Simulation summary

With PBEsol, we obtain for AlIn2ScO6 [R3] (R3 atomic arrangement with 46% mixed pairs) an energy per atom referenced to the R3-ordered phase with 42% unlike pairs of 0.141 meV atom⁻¹.